A 2D sheet of Mo3ReS8 (+2% biaxial strain in its plane) was studied in DFT (PBE), where its vacuum work function equals 4.43 eV.